Computed values

Q: What does HSE give for C<sub>O</sub>-Ca<sub>Ga</sub> in monoclinic gallium sesquioxide (remark: the host may rearrange around C_O–Ca_Ga(+1))?
A: The total spin moment for q = +1 is 0 Bohr magnetons.